Computed values

HSE predicts that SrCaAuSb (F-43m, cubic) (under uniaxial strain of -0.75% in the [100] direction) has a crystal density of 6.476 g cm⁻³, an avg. NN distance r$_{NN}$ of 3.321 angstrom, a shortest Sb nearest-neighbour distance of 3.325 angstrom, a d$_{max}$ from Sb to its first coordination shell of 3.350 angstrom and a mean ε$_{trans}$ of 0.222 %. HSE gives BaSr3O4 (Pm-3m) a lowest zone-centre optic mode frequency (negative when imaginary) of 91.17 1/cm. r²SCAN predicts that Zr$_4$AlC$_2$Sb (P-6m2, hexagonal) has a density of states N(E) averaged over approximately E$_F$ ± 0.2 eV of 0.365 states/eV per atom. PET-OMat-S (machine-learned potential) predicts that Ag$_2$CuSbTe$_4$ (I-42m, tetragonal) has a volume per atom of 32 Å^3/atom. MACE-MPA-0 (machine-learned potential) predicts that ScSbSe (P4/nmm, tetragonal) (under uniaxial strain of +4.5% in the [001] direction) (remark: without LO-TO splitting) has a top zone-centre optical mode of 196 1/cm. r²SCAN predicts that ordered Sc$_{0.25}$Al$_{0.75}$N (P3m1, trigonal) has an a-axis length of 3.195 angstrom, a length of lattice vector c of 10.28 angstrom, a crystal density of 3.323 g cm⁻³, an avg. NN distance r$_{NN}$ of 1.912 angstrom, a shortest N nearest-neighbour distance of 1.882 angstrom and a d$_{max}$ from N to its first coordination shell of 2.163 angstrom. GGA-PBEsol gives RhAsS (P2$_1$3, cubic) (remark: without LO-TO splitting) a top zone-centre optical mode of 380 1/cm. GGA-PBEsol gives ZrNi$_6$Si$_4$ (P-6m2, hexagonal) a Hill-averaged shear modulus G$_H$ of 86.89 GPa, a modulus of elasticity (Hill average) of 228.5 GPa, a C11 of 307.1 GPa, a C12 of 161.5 GPa, a C13 of 146.8 GPa and a C33 of 328.3 GPa. GW (G0W0@r2SCAN) gives LaYO3 (P-3m1) (at 7.5 GPa) a calculated lowest direct bandgap of 5.444 eV. r2SCAN+rVV10 predicts that ZnAsS (Pmn2$_1$, orthorhombic) has a density of states N(E) averaged over approximately E$_F$ ± 0.2 eV of 0.298 states/eV per atom. DFT-LDA gives RhCu$_7$ (Fm-3m, cubic) a density of states N(E) averaged over approximately E$_F$ ± 0.2 eV of 0.467 states/eV per atom. r²SCAN gives YCu2Zn3 (P6/mmm) a phonon-limited basal-plane resistivity at 300 K of 16.46 μΩ-cm, a ρ$_c$ (phonon-limited, 300 K) of 11.64 μΩ-cm, a λ of 0.399 and a 300 K electron mean free path of 8.042 nm. r2SCAN+D3(BJ) predicts that CNH$_6$F (R3m, rhombohedral) (+1.5% isotropic strain within the (0001) plane) has a strain energy per atom of 0.536 meV per atom and a mean in-plane normal stress in the tension-positive convention of 0.725 GPa. HSE gives HgMoO4 (C2/c) (+1.2% biaxial strain in the (100) plane) a calculated E$_g$ of 3.6 eV. r²SCAN predicts that ordered CdS$_{0.25}$Te$_{0.75}$ (C2/m, monoclinic) has a density of states N(E) averaged over approximately E$_F$ ± 0.2 eV of 0.241 states/eV per atom. HISS predicts that tetragonal zircon BiVO$_4$ (I4$_1$/amd, tetragonal) (+2.25% equibiaxial strain in (001), other strain components zero) has a calculated lowest direct bandgap of 4.682 eV, a strain energy per atom of 10.64 meV per atom and a mean in-plane normal stress in the tension-positive convention of 4.976 GPa. GGA-PBEsol predicts that MgIr$_3$ (Imm2, orthorhombic) (pressurized to 3 GPa) has a lowest zone-centre optic mode frequency (negative when imaginary) of 122.9 1/cm. As measured, Si (Fd-3m) has a band gap of 1.12 eV (adamantine, 300 K). WC gives diamond cubic Si (Fd-3m) a calculated E$_g$ of 0.5 eV. EAM (force field) gives WCo3Al2 (P4/mmm) (-0.75% biaxial strain in the (001) plane) (remark: doubtful: it relaxed to a cell whose proportions differ from the given one's by over 8%) a strain energy per atom of 0.215 meV per atom and a mean in-plane normal stress in the tension-positive convention of -0.344 GPa. r²SCAN gives W2Ru5Al (Amm2) a crystal density of 13.22 g cm⁻³, an avg. NN distance r$_{NN}$ of 2.644 angstrom, an a-axis length of 4.384 angstrom, a unit cell dimension b of 5.583 angstrom, a length of lattice vector c of 9.235 angstrom and an Al-site bond length averaged over the 12 nearest neighbours of 2.713 angstrom. PET-MAD-S 1.6 (machine-learned potential) predicts that CdAl$_4$As$_4$S (R3m, rhombohedral) (+1.5% equibiaxial strain in (0001), other strain components zero) has a strain energy per atom of 5.091 meV per atom and a mean in-plane normal stress in the tension-positive convention of 2.264 GPa. MACE-MPA-0 (machine-learned potential) gives Mn$_2$Ge (P6$_3$/mmc, hexagonal) (shear strain of +1.5% between the [0001] and [11-20] directions) (remark: without LO-TO splitting) a top zone-centre optical mode of 249 1/cm. GGA-PBEsol gives Zr$_2$GaN (P6$_3$/mmc, hexagonal) (at the lattice parameters of Ti$_2$GaN) a calculated E$_g$ of 0.0 eV. GGA-PBEsol gives Bi2SO6 (Ccce) a volume per atom of 13 Å^3/atom. r²SCAN gives ZrNbW (Imma) a density of states N(E) averaged over approximately E$_F$ ± 0.4 eV of 1.075 states/eV per atom. optB88-vdW predicts that LaHf$_2$Al$_4$ (I4/mmm, tetragonal) has an enthalpy of formation of -0.4 eV per atom. TPSS predicts that InHf$_4$N$_4$ (I4/m, tetragonal) has a calculated E$_g$ of 0.0 eV. DFT-LDA gives Cd$_2$InBi (P4/mmm, tetragonal) a density of states N(E) averaged over approximately E$_F$ ± 0.4 eV of 0.437 states/eV per atom and a Γ-point frequency of the computational cell's topmost phonon branch of 123.2 1/cm. rVV10 gives Al$_4$Se$_3$SH$_4$ (P1, triclinic) an enthalpy of formation of -0.5 eV per atom. HSE predicts that Bi$_2$PS (R-3m, rhombohedral) (remark: without LO-TO splitting) has a top zone-centre optical mode of 217 1/cm. r²SCAN predicts that VTa2W3 (P4/mmm) has a volume per atom of 16 Å^3/atom. DFT-LDA predicts that Zr$_3$Mo (Immm, orthorhombic) has a volume per atom of 20 Å^3/atom.